We ran PBE on orthorhombic Cu3NbSe2S2 [Cmm2] and found that its enthalpy of formation is -0.58 eV atom⁻¹.
When an ultrathin sheet of orthorhombic ordered GeSe0.5Te0.5 [Pmc21] (thickness 1 layer) is calculated with rev-vdW-DF2, the enthalpy of formation is -0.02 eV atom⁻¹.
When rhombohedral ordered Cs0.75Rb0.25Br0.5I0.5 [R-3m] is calculated with PBEsol, the enthalpy of formation is -1.79 eV atom⁻¹.
When monoclinic ordered In0.8Al0.2P0.4As0.6 [Cm] is calculated with r2SCAN+D3(BJ) (remark: doubtful: it includes the strain energy of another functional's geometry), the enthalpy of formation is -0.42 eV atom⁻¹.